DFT results

HISS run on H interstitial near where SiO2 meets the (1-100) face of GaN, 0.9 Å from interface 2 in a-SiO2, bonded to 1 O for q = +1 and to 1 Si for q = -1 (remark: one site in one model; shallow levels aren't counted; its depth differs with its charge) finished: thermodynamically stable charge state for EF at the GaN valence band maximum = 1 e, stable charge state for the Fermi level at the GaN conduction band minimum = -1 e